DFT results

## In$_{3}$Ga$_{2}$AlN$_{6}$ (space group P3m1, No. 156), neutral $\mathrm{Vac_{N}}$ (site 4 of 6), supercell of 36 atoms
DFT (PBEsol) results
computed largest gap near E$_{F}$: 0.629 eV
computed occupied-unoccupied gap: 0.000 eV